First-principles data

## TaF5 adsorbed on bare monoclinic HfO2(-111), coverage 0.76 per nm², intact
r²SCAN+rVV10 results
remark: at best metastable, as a reacted form is lower in r2SCAN+rVV10
total Bader charge summed over the adsorbate atoms, net of nuclear charge: -0.27 e
adsorbate-induced shift of the vacuum level: 0.66 eV

## monoclinic HfO<sub>2</sub>(010) sandwiched between Mo(110) electrodes with 5.6 additional O atoms/nm², N on O's site (4.5 Å into the monoclinic HfO2(010) from the electrode's outer plane; nearest its centre are N at 0.0 Å, Hf at 2.0 Å and Hf at 2.0 Å) in a stack
PBEsol on r²SCAN geometries results
remark: atoms' shifts narrowly missed their lab check; one small model of the interface
initial-state O 1s binding energy shift due to the defect, for a single atom 2.8 Å from the defect centre: -0.10 eV
initial-state O 1s core-electron binding energy shift (ΔCEBE) induced by the defect on one atom lying 3.0 Å from its centre, the lower in value of 2 classes at that radius: -0.15 eV
initial-state ΔBE(O 1s) due to the defect (avg. of 2 atoms, higher ΔBE of 2 site types 3.0 Å from defect center): -0.09 eV
initial-state O 1s binding energy shift due to the defect, for a single atom 3.1 Å from the defect centre: -0.11 eV
initial-state O 1s core-electron binding energy shift (ΔCEBE) induced by the defect on one atom lying 3.4 Å from its centre, the lower in value of 2 classes at that radius: -0.11 eV
initial-state O 1s core-electron binding energy shift (ΔCEBE) induced by the defect on one atom lying 3.4 Å from its centre, the higher in value of 2 classes at that radius: -0.02 eV

## cubic Y2O3 (Ia-3), Fe on Y's site, charge -2, spin 3/2, on the Y site with 6 O at a mean 2.28 Å, about C1 symmetry
r²SCAN on HSE06 geometries results
total net spin on iron atoms: 3.13 electrons
total net spin on oxygen atoms: 0.04 electrons
total net spin on yttrium atoms: -0.17 electrons

## β-Si3N4(0001) with 6.0 NH2 and 6.0 NH per nm², etch step (*N)2(*NH)Si(OH) + H2O(g) + NH3(g) → (*N)(*NH)Si(OH)2 + *NH + NH3(g) (H2O breaking the Si-N back bond (to *N), with NH3 as the proton's relay), 1.50 nm² cell
rev-vdW-DF2//r²SCAN+rVV10 results
remark: not checked against measurements
E<sub>coads</sub> (both molecules before reaction, negative when bound): -0.91 eV
reaction energy from separated reactants to separated products: 1.03 eV
energy of reaction for the most favourable site examined, with reactants and products at infinite separation: 0.14 eV
energy change on forming the adsorbed products from the separated reactants: 0.75 eV

## an In dangling bond (backed by two P and one O) with added Cl near the interface of Al2O3 on In-terminated InP(001), 0.3 Å into the InP from interface 2, the lower cation-terminated (001) face of InP against Al2O3
HSE06 results
remark: one site in one model; the site was built around H, so may be tight; a lower structure may be missing; the passivant also bonds to other atoms; not checked against measurements
detachment energy of chlorine as a free atom, with the charge state staying at 0: 3.67 eV

## rutile SnO<sub>2</sub>, Os atom occupying a Sn lattice site (Os<sub>Sn</sub>), charge +1, spin 3/2, about D2h symmetry, nucleus: Sn with 6 O at 2.05 to 2.13 Å, 3.74 Å from the atom with the most spin, mean of 4 alike
HSE06 results
atomic spin population (Voronoi partitioning): 0.003 electrons
s contribution to the site's PAW-sphere spin magnetisation: 0.001 electrons
p-projected spin magnetization within the atom's PAW sphere: 0.001 electrons
d-projected spin magnetization within the atom's PAW sphere: 0.001 electrons
f-electron spin density integrated over the atomic PAW sphere: 0.001 electrons

## GaAs, S atom occupying an As lattice site next to a Ga-on-As antisite (S<sub>As</sub>–Ga<sub>As</sub>), charge +1, spin 1, about Cs symmetry, nucleus: As with 4 Ga at 2.45 to 2.49 Å, 3.94 Å from the atom with the most spin, mean of 2 alike
HSE06 results
remark: the ground state is unsure; the isotropic part lacks core polarization; in a test radical the isotropic part was over 25% off the all-electron value
Fermi contact hyperfine constant of ⁷⁵As: 21.5 MHz
b(⁷⁵As) (anisotropic hf term, A∥ = a + 2b): 12.3 MHz

## adsorbate-free Au(111) surface, ordered monolayer of the phosphonic acid C6H7O3P (R-PO(OH)2 → RPO3* + H2, R = phenyl), 3.43 × 10¹⁴ molecules/cm², 1 per cell
optB88-vdW on rev-vdW-DF2 geometries results
remark: this kind of calculation missed its lab check; such changes were mostly too negative; noisy by about 0.05 eV; without the herringbone reconstruction
work function difference (coated minus uncoated): -0.21 eV

## aqueous conversion of [WO2(C7H4O3)(OH)2]²⁻ (distorted octahedral, singlet, ligand bound by 1 carboxyl O and 1 phenolic O) to [WO2(C7H5O3)(OH)3]²⁻ (octahedral, singlet, ligand bound by 1 carboxyl O, protonated at phenolic O), balanced by liquid water; ligand, in any protonation state: salicylate
PBE0-D3(BJ)/SMD//B3LYP-D4 with no outer waters results
remark: not checked against measurements
ΔG° at 25 °C: 25.1 kJ mol⁻¹

## reaction Ir(EtCp)(cod)(g) + 26/5 N2H4(g) → Ir(s) + 52/5 HCN(g) + 13/2 H2(g) + 23/5 CH4(g), cod: 1,5-cyclooctadiene
ωB97M-V with measured sublimation enthalpies results
remark: this method missed its lab check
298 K reaction enthalpy: 5.20 eV

## amorphous InGaZnO4 (cooled at 270 K/ps), O atom (bonded to 3 In and 1 Zn; 3.51 Å from the defect) at an O vacancy with one H 2.3 Å away (charge -1; as H on metal; the missing O was bonded to 2 In and 2 Zn; the metals nearest to the vacant site are Zn at 1.6 Å, In at 1.8 Å, Zn at 1.9 Å, In at 2.3 Å and Ga at 3.4 Å)
r2SCAN results
remark: not checked against measurements; a learned potential made the glass; it may ionize in a larger cell; metals trap two of the electrons, and in HSE06 such forms are almost never as stable as charge +1; without the cell's charged background, about 0.2 eV higher per unit of positive charge; with the core hole its sign may differ
initial-state O 1s core-level binding energy shift relative to the O average in the defect-free film: 0.39 eV
initial-state O 1s core-level binding energy shift relative to the same atom in the defect-free structure: -0.26 eV

## the reaction Ni(dmap)2* + H* → Ni(dmap)* + Hdmap* on Al-terminated Ni2Al3(10-11), Hdmap: 1-dimethylamino-2-propanol, dmap: 1-dimethylamino-2-propoxide
harmonic transition-state theory on rev-vdW-DF2 results
remark: this method missed its lab check on barriers; the barrier may be far too high, as the path may not begin at the reactant's lowest pose; an earlier saddle may be higher
log10 of the forward rate coefficient in s⁻¹ per surface site at 200 °C, for unit coverages of the reactants: -5.8
log10 of the forward rate coefficient in s⁻¹ per surface site at 300 °C, for unit coverages of the reactants: -2.4
log10 of the forward rate coefficient in s⁻¹ per surface site at 400 °C, for unit coverages of the reactants: 0.0
log10 of the reverse rate constant in s⁻¹ at 300 °C, per site at unit coverages: 4.7

## protolytic elimination of HCl from SiHCl<sub>3</sub> + CH<sub>3</sub>SH to form SiHCl<sub>2</sub>SCH<sub>3</sub> in the gas phase
transition-state theory with Eckart tunneling on ωB97M-V//ωB97X-D3(BJ) results
remark: this method missed its lab check on rates
common logarithm of the high-pressure limiting rate coefficient in cm³ molecule⁻¹ s⁻¹ at 100 °C: -30.8
common logarithm of the high-pressure limiting rate coefficient in cm³ molecule⁻¹ s⁻¹ at 200 °C: -27.3
common logarithm of the high-pressure limiting rate coefficient in cm³ molecule⁻¹ s⁻¹ at 300 °C: -25.0
common logarithm of the high-pressure limiting rate coefficient in cm³ molecule⁻¹ s⁻¹ at 400 °C: -23.3

## aqueous [Ni(C6H5N3)2(H2O)4]²⁺, octahedral, triplet, ligand bound by 2 ring N, protonated at ring N ×2; ligand, in any protonation state: benzotriazole
ωB97M-V/SMD//B3LYP-D4 with no outer waters results
WBI between Ni and the donor N atom in the ligand ring: 0.22
nickel–water Wiberg bond order (WBO): 0.15

## short-circuited TaN(111)/Pca2_1-Hf<sub>0.5</sub>Zr<sub>0.5</sub>O<sub>2</sub>(001)/TaN(111) heterostructure with each electrode terminated by its Ta plane, 8 cation planes thick, ordered alloy, rock-salt TaN strained to the film, abrupt single-domain model, polarization relative to cubic fluorite, 1/2 O removed per outermost cation at the top interface, polarized toward the top interface
RPBE on r²SCAN+rVV10 geometries results
remark: not checked against measurements; an electrode reconstructed; an electrode reconstructed in the reference capacitor
n-type Schottky barrier shift at the top interface with respect to the stoichiometric case: -1.17 eV

## the aqueous cleavage of the Sn-O bond of Sn(OH)F2-OSn(OH)3 (a cluster model of SnO2) by HF, 3 further explicit waters, etchant at 1 mol/L, a path on which the metal first binds the new group
B3LYP-D4/C-PCM results
remark: this method missed its lab check; the metal has fewer neighbors than in many solids, so may react far more easily than its film; the metal may hold too few waters; ωB97M-V's barriers on metals are below measured ones; forms with a further bridge, which can be much lower, were left out
rise in G at 25 °C evaluated between the same two points as the ωB97M-V barrier: 64.6 kJ mol⁻¹

## sapphire (Al<sub>2</sub>O<sub>3</sub>), Zr atom occupying an Al lattice site next to a Si atom occupying an Al lattice site (Zr<sub>Al</sub>–Si<sub>Al</sub>), charge -1, spin 1/2, about C1 symmetry, nucleus: O with 4 Al at 1.88 to 1.97 Å, 3.42 Å from the atom with the most spin
r²SCAN on HSE06 geometries results
remark: this charge is never the stable one
¹⁷O NQCC: 2.17 MHz
atomic spin population (Voronoi partitioning): 0.025 electrons

## Cu (Fm-3m), pair of substitutional Mg and P atoms on the Cu sublattice, supercell, N<sub>sites</sub> = 108
PBEsol on rescaled r²SCAN geometries results
remark: the same calculation in r2SCAN missed its lab check on indium's pairs in Cu and Ag
E<sub>b</sub> of the most stable configuration found (E<sub>b</sub> > 0 for attraction): 0.032 eV

## reaction Mo(CH3C(O)CC(CH3)O)(acac)* → Mo(acac)* + CH3C(O)CC(CH3)O* on Mo(110) precovered with 11.4 O per nm², 1.75 nm² cell, acac: acetylacetonate
harmonic transition-state theory on r²SCAN+rVV10//rev-vdW-DF2 results
remark: the same calculation in rev-vdW-DF2 missed its lab check on clean surfaces' barriers; the layer rearranges into a higher form than its reference, and a lower one may exist; an adsorbed state may be short-lived; the layer has a lower arrangement that the search missed; the barrier may be too low, as DFT didn't follow the whole path
decadic logarithm of the forward rate coefficient in s⁻¹ at 200 °C: -1.8
decadic logarithm of the forward rate coefficient in s⁻¹ at 300 °C: 0.8
decadic logarithm of the forward rate coefficient in s⁻¹ at 400 °C: 2.7

## AlH3F + RuF4 → RuHF4 + AlH2F reaction with all species adsorbed on Al/Ru-terminated RuAl(110)
harmonic transition-state theory on rev-vdW-DF2 results
remark: this method missed its lab check on barriers; the path may rise further; only an estimate, as no saddle converged; further bonds break past the saddle
log10 of the forward rate coefficient in s⁻¹ per surface site at 200 °C, for unit coverages of the reactants: 9.8
log10 of the forward rate coefficient in s⁻¹ per surface site at 300 °C, for unit coverages of the reactants: 10.4
log10 of the forward rate coefficient in s⁻¹ per surface site at 400 °C, for unit coverages of the reactants: 10.8
log10 of the reverse rate constant in s⁻¹ at 300 °C, per site at unit coverages: 7.7

## clean GaN(10-10), ordered monolayer of the amine C18H39N (R-NH2 → RNH2*, R = octadecyl), 3.04 × 10¹⁴ molecules/cm², 1 per cell
r²SCAN+rVV10 on rev-vdW-DF2 geometries results
remark: this kind of calculation missed its lab check; such changes were mostly too negative; protons moved, so the layer isn't quite the equation's product
coating-induced vacuum level shift without band bending: -0.74 eV

## SiH<sub>2</sub>Cl on Si-terminated tetragonal WSi<sub>2</sub>(112) in the presence of preadsorbed oxygen (12.9 × 10¹⁴ atoms/cm²), slab cell with a surface area of 1.24 nm²
RPBE//rev-vdW-DF2 results
remark: the same calculation in rev-vdW-DF2 missed its lab check on clean surfaces; the surface itself rearranges; may include a further rebuilding of the surface
ΔE<sub>form</sub> with SiH<sub>4</sub>, HCl and H<sub>2</sub> gases as the energy reference: -0.17 eV
change in adsorption energy relative to the clean surface (positive = weaker binding): 1.03 eV

## Al<sub>2</sub>O<sub>3</sub>/As-terminated In<sub>0.5</sub>Ga<sub>0.5</sub>As(001), Al atom (bonded to 1 F at 1.71 Å and 4 O at 1.82 to 2.05 Å; bonded to the added F; 2.2 Å into the amorphous Al2O3 from the interface) at an As dangling bond (backed by one As, one Ga and one In) with added F (charge -1; spin moment 1 μB; 0.2 Å into the In0.5Ga0.5As from the interface) in a stack
HSE06 ΔSCF results
remark: atoms' shifts narrowly missed their lab check; one small model of the interface; the alloy is an ordered stand-in; the mean of any spin-split line; the passivant doesn't stay bonded at the defect; the defect has rebonded away from its first site; the frozen core made Al's shifts 12% off in test molecules
Al 2p core-level shift relative to the same atom in the defect-free structure: -0.96 eV

## TaSi<sub>2</sub> (P6<sub>2</sub>22), phosphorus trapped by the silicon vacancy, P coordination: 5 Ta + 7 Si
PBEsol on rescaled r²SCAN geometries results
remark: not checked against measurements
binding energy of interstitial phosphorus to the vacancy excluding ZPE (positive for attraction): 6.23 eV
energy released when the vacancy captures an interstitial P atom (positive if exothermic, with r²SCAN zero-point correction): 6.25 eV